DFT results

Task: estimate the r2SCAN+U result for Be₄NiO₅ (Cmc2₁).
Answer: bulk elastic modulus 218 GPa